Calculated properties

TaIrGa5 in P4/mmm
functional: PET-OMat-S (machine-learned potential)
softest optical mode frequency at q = 0 (negative if unstable): 11.71 cm⁻¹

lead zirconate titanate 50/50 (Pb₂ZrTiO₆) in Cm
functional: r2SCAN
softest optical mode frequency at q = 0 (negative if unstable): 32.64 cm⁻¹

TiNbP2 in P-3m1
functional: PBEsol
softest optical mode frequency at q = 0 (negative if unstable): 214.4 cm⁻¹
ρ_ph(300 K) in the ab plane: 28.29 μΩ·cm
phonon-limited resistivity along the c axis at 300 K: 26.69 μΩ·cm
electron-phonon mass enhancement parameter λ: 0.365
electronic mean free path at T = 300 K: 4.609 nm

Cu₂ZnBr₄ in P4̄2m
functional: AM05
softest optical mode frequency at q = 0 (negative if unstable): 43.00 cm⁻¹

SrCaAgP in F-43m
functional: PBEsol
softest optical mode frequency at q = 0 (negative if unstable): 90.85 cm⁻¹

rock-salt scandium monoselenide in Fm3̄m, (110) in-plane biaxial strain of +1.5%
functional: optB88-vdW
softest optical mode frequency at q = 0 (negative if unstable): 209.6 cm⁻¹

AsTe in I4/mmm
functional: r2SCAN
softest optical mode frequency at q = 0 (negative if unstable): 61.87 cm⁻¹

MgHg₄STe₄ in I4̄m2, (001) in-plane biaxial strain of -0.75%
functional: MACE-MPA-0 (machine-learned potential)
softest optical mode frequency at q = 0 (negative if unstable): 20.94 cm⁻¹

AlGeO3 in P-31m
functional: MACE-MPA-0 (machine-learned potential)
softest optical mode frequency at q = 0 (negative if unstable): 188.1 cm⁻¹

high-pressure clinoenstatite (magnesium metasilicate) in C2/c, (001) in-plane biaxial strain of -2.25%
functional: HSE06
softest optical mode frequency at q = 0 (negative if unstable): 170.0 cm⁻¹

LaPtAs in I41md, +1.5% biaxial strain in the (110) plane
functional: HSE06
softest optical mode frequency at q = 0 (negative if unstable): 40.56 cm⁻¹

Si₃Sb₄ in P6₃/m
functional: LDA
softest optical mode frequency at q = 0 (negative if unstable): -98.76 cm⁻¹

Ba₃TiSn₂O₉ in P3̄m1
functional: PBEsol
softest optical mode frequency at q = 0 (negative if unstable): 93.67 cm⁻¹
average electronic part of the relative permittivity: 5.160
directionally averaged lattice thermal conductivity κ_L at 300 K: 5.534 W m⁻¹ K⁻¹
lattice thermal conductivity perpendicular to the c axis at 300 K: 5.600 W m⁻¹ K⁻¹
lattice thermal conductivity parallel to c (300 K): 5.402 W m⁻¹ K⁻¹
average κ_L at 300 K (isotopically pure): 5.564 W m⁻¹ K⁻¹

In2GaAlP4 in P3m1, at 2 GPa
functional: PET-MAD-S 1.6 (machine-learned potential)
softest optical mode frequency at q = 0 (negative if unstable): 47.19 cm⁻¹

Heusler HfPd₂Sn
functional: optB86b-vdW
softest optical mode frequency at q = 0 (negative if unstable): 93.37 cm⁻¹

VNbWC₃ in I4mm, +1% [100] uniaxial strain
functional: PBEsol
softest optical mode frequency at q = 0 (negative if unstable): 135.5 cm⁻¹

Mg₂PbSiP₄ in I4̄
functional: HSE06
softest optical mode frequency at q = 0 (negative if unstable): 92.55 cm⁻¹

PbCl2-type calcium difluoride
functional: r2SCAN
softest optical mode frequency at q = 0 (negative if unstable): 89.65 cm⁻¹
directionally averaged lattice thermal conductivity κ_L at 300 K: 2.873 W m⁻¹ K⁻¹
average κ_L at 300 K (isotopically pure): 2.877 W m⁻¹ K⁻¹
measured: CaF2 (cubic, Fm-3m): thermal conductivity 10 W/(m K)

Cu4Zn2Si2Se5S3 in P1, +4.5% shear strain between [001] and [100]
functional: PBEsol
softest optical mode frequency at q = 0 (negative if unstable): 51.42 cm⁻¹

Zr₄PdAg in I422
functional: PBEsol
softest optical mode frequency at q = 0 (negative if unstable): 97.72 cm⁻¹

LaPdMnGe₂ in I4̄m2
functional: HSE06
softest optical mode frequency at q = 0 (negative if unstable): 81.87 cm⁻¹

LaHf₂Zn₃In₆ in C2/m
functional: r2SCAN
softest optical mode frequency at q = 0 (negative if unstable): 48.91 cm⁻¹

LaYCu₂O₂Te₂ in P4mm
functional: r2SCAN
softest optical mode frequency at q = 0 (negative if unstable): 33.80 cm⁻¹

Cd₂MgSe₃ in Imm2
functional: PBEsol
softest optical mode frequency at q = 0 (negative if unstable): 41.80 cm⁻¹
directionally averaged lattice thermal conductivity κ_L at 300 K: 5.294 W m⁻¹ K⁻¹
average κ_L at 300 K (isotopically pure): 5.394 W m⁻¹ K⁻¹

SiC in P3m1, +3% uniaxial strain along [11-20], other dimensions held
functional: Vashishta (force field)
softest optical mode frequency at q = 0 (negative if unstable): 150.0 cm⁻¹

Ta₇W in Cmmm
functional: PBEsol
softest optical mode frequency at q = 0 (negative if unstable): 101.9 cm⁻¹

sodium lithium sulfate (NaLiSO₄) in I4̄
functional: HSE06
softest optical mode frequency at q = 0 (negative if unstable): 112.8 cm⁻¹

InAlPAs in P3m1, [11̄00]–[0001] shear strain: +4.5%
functional: PBEsol
softest optical mode frequency at q = 0 (negative if unstable): 39.81 cm⁻¹

MgLaPd₂Si in I4̄m2
functional: PBEsol
softest optical mode frequency at q = 0 (negative if unstable): 73.47 cm⁻¹
ρ_ph(300 K) in the ab plane: 41.41 μΩ·cm
phonon-limited resistivity along the c axis at 300 K: 113.5 μΩ·cm
electron-phonon mass enhancement parameter λ: 0.765
electronic mean free path at T = 300 K: 2.975 nm

PbSn in R3̄m
functional: PBEsol
softest optical mode frequency at q = 0 (negative if unstable): 18.80 cm⁻¹

Sr₂CaO₃ in P3̄m1
functional: r2SCAN
softest optical mode frequency at q = 0 (negative if unstable): 101.0 cm⁻¹
directionally averaged lattice thermal conductivity κ_L at 300 K: 8.157 W m⁻¹ K⁻¹
lattice thermal conductivity perpendicular to the c axis at 300 K: 8.269 W m⁻¹ K⁻¹
lattice thermal conductivity parallel to c (300 K): 7.932 W m⁻¹ K⁻¹
average κ_L at 300 K (isotopically pure): 8.190 W m⁻¹ K⁻¹

NbNi in P4/mmm
functional: LDA
softest optical mode frequency at q = 0 (negative if unstable): 189.1 cm⁻¹